Simulation summary

We ran r2SCAN on Pd6Au2Al (P42/mnm) and found that its shear modulus is 41 GPa and its Young's modulus is 113 GPa.